First-principles data

We ran r2SCAN on Sc3ZrN (space group P2/m, no. 10) and found that its formation energy is -0.85 eV per atom.
When Gd2Ni2O5 (space group R32, no. 155) is calculated with r2SCAN+U, the ρ is 7.21 g/cm³ and the E_hull (compound itself excluded from the hull) is 100 meV atom⁻¹.